Crystal & Case & Method & Remark & Result \\
\hline
bare W(110) & trimethylaluminium adsorbed on a full inhibitor layer of aniline (bound by aniline → C6H6N* + ½ H2; 2.0 per nm²), 1.48 nm² cell & r2SCAN+rVV10 & not checked against measurements & molecular adsorption energy (negative if bound) -1.50 eV \\
a-InGaZnO (In:Ga:Zn = 1:1:2) & Zn atom (bonded to 4 O; 3.56 Å from the defect) at interstitial H (charge -1; as H on metal; nearest metals Zn at 1.7 Å, In at 1.9 Å, Ga at 2.9 Å, Zn at 3.4 Å and Zn at 3.5 Å) & r2SCAN & such values missed their lab check; a learned potential made the glass; usually not the lowest form at this charge & ⁶⁷Zn NQCC (C_Q) -20.1 MHz; quadrupolar asymmetry parameter η_Q 0.47 \\
Si–N scission reaction between F⁻ and a water-solvated silicon nitride cluster (SiH(OH)2-NHSiH3) & 1 M etchant, 3 more waters treated explicitly, associative channel & DLPNO-CCSD(T)/CBS//B3LYP-D4 plus ωB97M-V/SMD solvation & this method missed its lab check; the change with temperature is unreliable; ωB97M-V's Si-N barriers are far below those from measured etch rates & base-10 logarithm of the per-bond Eyring rate in s⁻¹ at 80 °C and an etchant concentration of 1 mol L⁻¹ 0.9 \\
the gas-phase dissociation TaOCl2 → TaCl2 + O & - & B2GP-PLYP-D3(BJ)//ωB97X-D3(BJ) & not checked against measurements; a ground state's spin is unsure & bond dissociation energy (BDE) at 0 K 8.27 eV \\
In2O3 in the amorphous phase & O atom (bonded to 3 In; 3.10 Å from the defect) (the higher in coupling of 2 such) at an O vacancy holding one H (charge +1; as H on metal; the missing O was bonded to 3 In; nearest metals In at 2.1 Å, In at 2.3 Å, In at 3.1 Å, In at 3.7 Å and In at 3.9 Å) & HSE06 on r2SCAN geometries & such values missed their lab check; a learned potential made the glass; includes a lasting rearrangement of the glass & ¹⁷O quadrupole coupling constant (C_Q) 4.60 MHz \\
a 4-layer stack of WS2 in AbA BcB CaC AcA stacking & sites lettered from the bottom, anions in capitals & HSE06 on r2SCAN+rVV10 geometries & not checked against measurements & VBM at Γ relative to the vacuum level above -5.582 eV; fraction of the VBM probability density in layer 1 from the bottom 7 %; fraction of the VBM probability density in layer 2 from the bottom 35 %; fraction of the VBM probability density in layer 3 from the bottom 45 %; fraction of the VBM probability density in layer 4 from the bottom 13 %; E_CBM(K) − E_vac (top side) -3.899 eV \\
product complex of the gas-phase protolysis Ni(CH2CHCH2)Cp + HI → Ni(CH2CHCH2)I + CpH & S = 0 & PBE0-D3(BJ)//ωB97X-D3(BJ) & not checked against measurements & H − H(separated reactants) at 298 K -65.9 kJ mol⁻¹ \\
α-tellurium dioxide & sodium-for-tellurium substitution & DD-RSH-CAM & - & r_min(Na–O), charge state q = +1 2.23 angstrom; Na dopant offset from the lattice site at q = +1 0.29 angstrom; r_min(Na–O), charge state q = -1 2.23 angstrom; Na dopant offset from the lattice site at q = -1 0.18 angstrom; r_min(Na–O), charge state q = -3 2.20 angstrom; Na dopant offset from the lattice site at q = -3 0.19 angstrom \\